Computed values

1. bismuth nickel oxide [R3c]: PET-OMAD-S (machine-learned potential) average volume per atom 11.1 A^3/atom
2. ordered Ta0.5Nb0.5C [R-3m]: DFT (r2SCAN) average volume per atom 11.2 A^3/atom